Calculated properties

crystal; space group; case; theory; calculated E_gap (HOMO-LUMO) [eV]
F6 Ge1 Te2 Zn3; C2, #5; Bi substituting for Te, 12.5% Bi; Hartree-Fock; 6.787